r2SCAN+rVV10 gives thallium(I) tungstate (Tl₂WO₄) in P3̄m1, #164 a net magnetization of 0.00 μB/atom. r2SCAN+rVV10 predicts that CuKP in P6₃/mmc, #194 has a minimum ħω_p over polarizations of 0.24 eV, a flat-surface solar absorptance of 48 %, a localized surface plasmon resonance quality factor −ε_1/ε_2 at 633 nm of 3.21 and an optical reflectivity at a wavelength of 633 nm of 66 %.